{"formula": "amorphous gallium zinc oxide with an atomic Ga:Zn ratio of 5:1", "case": "O atom (bonded to 2 Ga and 1 Zn; 3.31 Å from the defect) at an O vacancy (charge 0; the missing O was bonded to 3 Ga; nearest metals Ga at 1.6 Å, Ga at 1.7 Å, Ga at 2.1 Å, Zn at 2.8 Å and Ga at 3.0 Å)", "xc": "LAK on r²SCAN geometries", "remark": "such values missed their lab check; a learned potential made the glass", "¹⁷O QCC (C_Q) [MHz]": 4.26}
{"formula": "vacancy on the Si site near the SiO2-on-4H-SiC(1-100) interface", "case": "3.7 Å into the 4H-SiC from interface 1, at a site bonded to 4 C", "xc": "HSE06", "remark": "one site in one model; the defect moves or rebonds away from this site; this method missed its lab check", "vertical transition level for charge +1 to 0 above the VBM of 4H-SiC [eV]": 2.47, "ionic relaxation energy in charge state 0 after a vertical transition from charge state +1 [eV]": 0.49, "vertical transition level for charge 0 to +1 above the VBM of 4H-SiC [eV]": 1.45, "ionic relaxation energy in charge state +1 after a vertical transition from charge state 0 [eV]": 0.53, "mass-weighted displacement ΔQ between charge states +1 and 0 [amu^½ Å]": 1.8}
{"formula": "uncovered (111) face of rhodium", "case": "O atom (bonded to H and C, and to Rh of the surface) of intact adsorbed tBuOH, coverage 1.01 per nm²", "xc": "PBEsol ΔSCF on r²SCAN+rVV10 geometries", "remark": "not checked against measurements", "core-level O 1s binding-energy shift (relative to O bonded to H and C in gaseous tBuOH, after adding the adsorbate-free surface's work function) [eV]": -0.50}
{"formula": "cubic rhodium aluminide (RhAl)", "sg": "Pm-3m", "case": "Al-site Cu, rich limits set by the pure elements or spontaneous vacancies, ignoring other compounds", "xc": "PBEsol on r²SCAN geometries", "remark": "not checked against measurements", "dissolution energy of Cu from bulk Cu (Rh-rich) [eV]": -0.77, "dissolution energy of Cu from bulk Cu (Al-rich) [eV]": 1.16}
{"formula": "bare Pt(111)", "case": "C atom (in CO; bonded to O, and to 3 Pt of the surface) of the adsorbed product of the step W(CO)6 → W(CO)5* + CO*, coverage 0.94 per nm²", "xc": "RPBE ΔSCF on r²SCAN+rVV10 geometries", "remark": "its lab check passed, but had no case like this; the program warned about the relaxation's electronic state; the product may have lower forms", "C 1s core-level binding energy relative to EF (calibrated against one experimental peak) [eV]": 285.66}
{"formula": "4H-SiC (P63mc) with O on 6.25% of the Si sites (3.0×10²¹ cm⁻³)", "case": "periodic array of neutral dopants, site beside 4 C (quasi-cubic), at the undoped r2SCAN lattice, site symmetry m, no spin-orbit coupling", "xc": "LAK on r²SCAN geometries", "remark": "not checked against measurements; the structure may be peculiar to so small a cell; another form is close in energy, and other methods may prefer it", "shift of the lowest split CBM level upon doping [eV]": 0.004, "spectral weight of the lowest CBM-derived level [%]": 24, "energy shift on doping of the second-lowest component of the split conduction band minimum [eV]": 0.244, "spectral weight (split conduction band edge, 2nd-lowest level) [%]": 27, "energy shift upon doping of the third-lowest level of the split conduction band minimum [eV]": 0.318, "spectral weight of the third-lowest component of the split conduction band edge [%]": 12}
{"formula": "amorphous gallium zinc oxide with an atomic Ga:Zn ratio of 2:1", "case": "O atom (bonded to 2 Ga and 1 Zn; 3.52 Å from the defect) at an O vacancy holding one H (charge -1; as H on metal; the missing O was bonded to 2 Ga and 1 Zn; nearest metals Ga at 1.6 Å, Zn at 1.8 Å, Ga at 3.1 Å, Zn at 3.4 Å and Ga at 3.5 Å)", "xc": "HSE06 on r²SCAN geometries", "remark": "such values missed their lab check; a learned potential made the glass; metals trap two of the electrons", "¹⁷O QCC (C_Q) [MHz]": 5.93}
{"formula": "V_O–2H complex near the Si4O5N2/Si(001) interface", "case": "1.5 Å into the amorphous Si4O5N2 from interface 1", "xc": "HSE06", "remark": "one site in one model; one charge is only metastable; its depth differs with its charge; this method missed its lab check", "thermodynamic transition level ε(+1/0) relative to the Si valence band maximum [eV]": -1.34}
{"formula": "reaction Ru(CO)4* → Ru(CO)3* + CO* on Ru/Si-terminated CsCl-type RuSi(110) precovered with 4.1 CO per nm²", "case": "0.97 nm² cell", "xc": "harmonic transition-state theory on optB88-vdW//rev-vdW-DF2", "remark": "the same calculation in rev-vdW-DF2 missed its lab check on clean surfaces' barriers; the barrier may be too high, as the path starts above the reactants' lowest state; the saddle has no imaginary mode on a rigid slab; may be too fast, as any rise to the separated fragments isn't counted", "log10 of the reactive sticking coefficient at 300 °C, neglecting site blocking by the layer": 0.0}
{"formula": "cubic aluminum (Al)", "sg": "Fm-3m", "case": "randomly placed Re atoms on Al sites, 12.0 per 100 lattice sites, atoms at rest, averaged over directions", "xc": "LDA + Kubo-Greenwood on PBEsol geometries", "residual resistivity ρ0 [micro-ohm cm]": 92.2, "concentration-normalised residual resistivity of the defects [μΩ cm per % of sites]": 7.7}
{"formula": "hexagonal lanthana", "sg": "P-3m1", "case": "La-site Sn, net spin 1 μB at charge 0 and 0 μB at charge -1", "xc": "DD-r²SCAN", "remark": "one charge is never the lowest (negative U); such values missed their lab check", "Franck–Condon relaxation energy in charge state 0 after a vertical transition from charge state -1 [eV]": 1.31, "HR factor, q = 0, starting at the q = -1 geometry": 33, "effective phonon frequency ħΩ for charge state 0 in the 0/-1 configuration coordinate diagram [meV]": 35, "Franck–Condon relaxation energy in charge state -1 after a vertical transition from charge state 0 [eV]": 1.32, "HR factor, q = -1, starting at the q = 0 geometry": 38, "effective phonon frequency ħΩ for charge state -1 in the 0/-1 configuration coordinate diagram [meV]": 31}
{"formula": "aqueous oxidation of the Ge-Ge bond of GeH3-GeH3 (a cluster model of germanium) by H2O2 with HCl", "case": "3 further explicit waters, etchant at 1 mol/L, its parts already together, one-step oxidation", "xc": "ωB97M-V/C-PCM//B3LYP-D4", "remark": "this method missed its lab check; probably too high, as this functional overestimates saddles with a long O-O bond; ωB97M-V's barriers for Ge and SiGe are far above those from measured etch rates", "activation free energy at 25 °C (largest rise from the reactants or any earlier minimum) [kJ mol⁻¹]": 151.8, "log10 of the Eyring rate constant per bond (s⁻¹) at 25 °C and 1 M preassociated etchant": -13.8}
{"formula": "bare tetragonal W2N(001), of the β-Mo2N type", "case": "ordered monolayer of the carboxylic acid C5H10O2 (R-COOH → RCOO* + ½ H2, R = butyl)", "xc": "BEEF-vdW on rev-vdW-DF2 geometries", "remark": "this kind of calculation missed its lab check", "more stable of the coverages 3.64 and 5.46 by energy per molecule [molecules/nm²]": 3.64}
{"formula": "rhombohedral indium gallium zinc oxide (ZnInGaO4)", "sg": "R3m", "case": "In-site Na, ordered model, neutral, 1e20 defects/cm³, averaged over directions", "xc": "PBEsol (partly with r²SCAN force constants) + T-matrix and Boltzmann transport", "remark": "the same calculation in r2SCAN missed its lab check; the real, disordered material conducts heat much less well", "lattice thermal conductivity at 300 K with defect scattering from the mass difference only [W/m-K]": 21.2, "κ_lat at 300 K with the defect modeled as a pure force-constant perturbation [W/m-K]": 14.6}
{"formula": "amorphous In-Ga-Zn oxide (In:Ga:Zn = 2:1:1)", "case": "Ga atom (bonded to 4 O; 3.36 Å from the defect) at interstitial H (charge -1; as a hydroxyl; nearest metals Zn at 2.6 Å, Ga at 2.7 Å, In at 2.7 Å, In at 2.7 Å and Zn at 3.1 Å)", "xc": "HSE06 on r²SCAN geometries", "remark": "such values missed their lab check; a learned potential made the glass; it may ionize in a larger cell; metals trap two of the electrons, and in HSE06 such forms are almost never as stable as charge +1", "⁷¹Ga quadrupolar coupling constant C_Q [MHz]": 16.6}
{"formula": "a-In–Ga–Zn–O with cation ratio In:Ga:Zn = 5:1:6", "case": "O atom (bonded to 2 In and 2 Zn; 2.66 Å from the defect) at an O vacancy with one H 3.7 Å away (charge -1; as H on metal; the missing O was bonded to 2 In and 2 Zn; the metals nearest to the vacant site are Zn at 1.8 Å, In at 2.0 Å, Zn at 2.3 Å, In at 2.7 Å and In at 3.4 Å)", "xc": "r2SCAN", "remark": "not checked against measurements; a learned potential made the glass; it may ionize in a larger cell; metals trap two of the electrons, and in HSE06 such forms are almost never as stable as charge +1; without the cell's charged background, about 0.2 eV higher per unit of positive charge; with the core hole its sign may differ", "O 1s binding energy shift in the initial-state approximation, relative to the O mean in the pristine film [eV]": 0.09, "change in the atom's initial-state O 1s binding energy on introducing the defect [eV]": 0.15}
{"formula": "P substituted at the Ru position in non-crystalline Ru50Ta50", "case": "mean over sites", "xc": "RPBE on r²SCAN geometries", "remark": "the same calculation in r2SCAN missed its lab check; a learned potential made the glass; only 2 sites gave a value; sites were chosen for an easy hop of the host's atom", "vacancy-mechanism activation energy referenced to Ru self-diffusion, ΔEm − Eb with Eb positive for attraction [eV]": -0.16}
{"formula": "the CsCl-type NiAl(110) / 7 atomic planes of N-terminated rock-salt TaN(111) / CsCl-type NiAl(110) junction", "case": "listed from the bottom up, matched at 8:11:8 surface cells, strained by up to 2.4%, each crystal's close-packed rows turned from the last one's by 8° then 8°", "xc": "LAK + Landauer transport", "remark": "the same calculation in r2SCAN missed its lab check on sharp joins of pure metals; an idealized interface; a layer is distorted or partly rebuilt", "AR [fΩ m²]": 6.87}
{"formula": "wurtzite AlN", "sg": "P63mc", "case": "Ca on Al's site next to Ti on Al's site, charge +1, spin 1/2, about C1 symmetry, nucleus: Ca with 5 N at 2.16 to 2.84 Å, part of the defect, 2.21 Å from the atom with the most spin", "xc": "r²SCAN on HSE06 geometries", "remark": "the isotropic part lacks core polarization", "A_iso(⁴³Ca) [MHz]": -9.25, "anisotropic ⁴³Ca hyperfine constant b (A∥ = a + 2b) [MHz]": -8.75}
{"formula": "zinc oxide (ZnO)", "case": "complex of Zn-site Mg and Zn-site Sn, charge +1, spin 1/2, about Cs symmetry, nucleus: O with 4 Zn at 1.96 to 1.99 Å, 3.79 Å from the atom with the most spin", "xc": "DD-PBE0 on HSE06 geometries", "remark": "probably depends on the cell's size", "isotropic ¹⁷O hyperfine constant A_iso [MHz]": -19.1, "A_dip(¹⁷O) (A∥ = A_iso + 2A_dip) [MHz]": -0.79, "oxygen-17 quadrupole coupling constant (QCC) [MHz]": -0.35, "∫(ρ↑ − ρ↓) dV over the atom's Voronoi cell [electrons]": 0.008}
{"formula": "gaseous SiH3(NsBu2)", "case": "name: (di-sec-butylamino)silane (DSBAS)", "xc": "G0W0@ωB97X-D3(BJ)//ωB97X-D3(BJ)", "electron binding energy of occupied level 13, numbered downward from the highest with degenerate levels taken together [eV]": 16.4, "electron binding energy of occupied level 14, numbered downward from the highest with degenerate levels taken together [eV]": 17.3, "electron binding energy of occupied level 15, numbered downward from the highest with degenerate levels taken together [eV]": 18.8, "electron binding energy of occupied level 16, numbered downward from the highest with degenerate levels taken together [eV]": 19.5}
{"formula": "zircon-type ZrSiO4", "case": "Si-site P, charge -1, atom: O with 1 P at 1.56 Å and 2 Zr at 2.22 to 2.26 Å, 1.6 Å from the defect", "xc": "r²SCAN ΔSCF", "remark": "such values missed their lab check", "binding-energy shift of the O 1s photoemission peak from its position in the defect-free material [eV]": 0.27, "initial-state contribution to the O 1s core-level shift relative to the perfect crystal [eV]": 0.38, "final-state contribution to the O 1s core-level shift relative to the perfect crystal [eV]": -0.11}
{"formula": "hexagonal tungsten carbide (WC)", "sg": "P-6m2", "case": "WC-type structure, in tension along [2-1-13], other stresses relaxed", "xc": "r2SCAN", "remark": "past the first instability in r2SCAN", "true tensile stress at 15% strain [GPa]": 59.7, "true tensile stress at 17.5% strain [GPa]": 60.3, "true tensile stress at 20% strain [GPa]": 58.6}
{"formula": "monoclinic ZrO2", "sg": "P21/c", "case": "N on O's site next to Si on Zr's site, charge 0, spin 1/2, on the O site with 4 Zr at a mean 2.21 Å, about C1 symmetry, nucleus: O with 1 Si at 1.65 Å and 2 Zr at 2.09 to 2.19 Å, 2.66 Å from the atom with the most spin", "xc": "HSE06", "remark": "this charge is never the stable one", "isotropic ¹⁷O hyperfine constant A_iso [MHz]": -6.73, "A_dip(¹⁷O) (A∥ = A_iso + 2A_dip) [MHz]": -3.58, "oxygen-17 quadrupole coupling constant (QCC) [MHz]": -2.49, "asymmetry parameter η": 0.43, "∫(ρ↑ − ρ↓) dV over the atom's Voronoi cell [electrons]": 0.019, "spin-up minus spin-down s occupation in the atom's PAW sphere [electrons]": 0.001}